crystal; case; method; remark; E_removal (easiest site found, any ligands from the surface) [eV]
formerly bare MgO(100) after exchanging 0.7 O per nm² for Br at 2 Br per O; removal of one surface atom as MgBr2(g), 1.41 nm² cell; HSE06//r2SCAN+rVV10; "not checked against measurements; an upper bound"; 4.98
Si0.5Ge0.5(100), with OH on each dimer's Si and H on its Ge, on alternate sides of the row, after replacing 0.8 OH per nm² by Cl; removal of one surface atom as GeCl(g), 1.23 nm² cell; r2SCAN+rVV10; "not checked against measurements; an upper bound; one random arrangement of the alloy"; 5.45
HCl/TiO2(110) (rutile, 3.5 molecules nm⁻² adsorbed on the clean surface); removal of one surface atom as H2O(g), 1.15 nm² cell; rev-vdW-DF2//r2SCAN+rVV10; "not checked against measurements; a rebuilt layer, which a real surface needn't reach; an upper bound; sensitive to the slab's thickness"; 1.28
initially bare amorphous InGaZnO4, after adsorbing 6.0 HCl per nm²; removal of one surface atom as ZnCl2(g), 1.16 nm² cell; RPBE//r2SCAN+rVV10; "not checked against measurements; a rebuilt layer, which a real surface needn't reach; an upper bound; one patch of a glass that a learned potential made"; 0.29